freestanding (100)-oriented tetragonal Hf0.5Zr0.5O2 (P42/nmc) thin film with a thickness of 8 cation layers, indexed on a 3.6 × 3.6 × 5.2 Å cell, Hf and Zr in alternate planes, with 3 × (O replaced by 2 F) on each face per 37 Å² cell
functional: one-shot HSE06 on r2SCAN+rVV10 orbitals and geometries
remark: not checked against measurements; it may have no barrier to the lower form; only metastable; the k-mesh can miss a band edge
ionisation energy (face with the higher vacuum level): 10.57 eV
ionisation energy (face with the lower vacuum level): 9.92 eV
electron affinity (face with the higher vacuum level): 4.67 eV
electron affinity (face with the lower vacuum level): 4.02 eV
calculated band gap (counting any surface states): 5.90 eV

unsupported (100) nanosheet comprising 2 cationic layers of antipolar Pbca-HfO2, indexed on a 10.0 × 5.2 × 5.0 Å cell, bare
functional: HSE06 on r2SCAN+rVV10 geometries
remark: not checked against measurements; the k-mesh can miss a band edge
ionisation energy (mean of both faces): 8.25 eV
electron affinity (mean of both faces): 2.85 eV
calculated band gap (counting any surface states): 5.40 eV

a free-standing (211) film of 5 cation layers cut from antipolar orthorhombic (Pbca) ZrO2, indexed on a 10.1 × 5.3 × 5.1 Å cell, at +3% biaxial strain, bare
functional: one-shot HSE06 on r2SCAN+rVV10 orbitals and geometries
remark: not checked against measurements; the k-mesh can miss a band edge
ionisation energy (mean of both faces): 7.68 eV
electron affinity (mean of both faces): 2.20 eV
calculated band gap (counting any surface states): 5.48 eV